[DFT-r2SCAN] As vacancy near the pseudomorphic In0.5Al0.5As/In0.5Ga0.5As(001) interface, 3.7 Å deep in In0.5Ga0.5As from interface 1, site coordinated by 2 Ga and 2 In (remark: one site in one model; the defect moves or rebonds away from this site; not converged with the cell's size; the same calculation in HSE06 missed its lab check): effective correlation energy U (negative for negative-U behavior), charge state -2 = -0.11 eV
[HISS] interstitial O atom close to the interface between SiO2 and Si(001) (model no. 3), 2.4 Å from interface 1 in a-SiO2, bonded to 2 Si for q = 0 and to 2 Si for q = -2 (remark: one site in one model; the defect moves or rebonds away from this site; its depth differs with its charge; the same calculation in HSE06 missed its lab check): effective correlation energy U (negative for negative-U behavior), charge state -1 = 0.85 eV
[TASK] interstitial O near the interface of amorphous HfO2 on amorphous Al2O3, 3.2 Å into the amorphous HfO2 from interface 2, bonded to 1 Al + 1 Hf + 1 O at charge +2, bonded to 1 Al + 2 Hf at charge -2 (remark: one site in one model; its depth differs with its charge; the same calculation in HSE06 missed its lab check): effective correlation energy U (negative for negative-U behavior), charge state -1 = -0.55 eV
[TASK] Ge on Hf's site near the interface of monoclinic HfO2(001) on amorphous SiO2, depth 0.5 Å into m-HfO2 measured from interface 2, 7 O neighbours (remark: one site in one model; includes a wider rearrangement of the stack; the same calculation in HSE06 missed its lab check): effective correlation energy U (negative for negative-U behavior), charge state 0 = 4.43 eV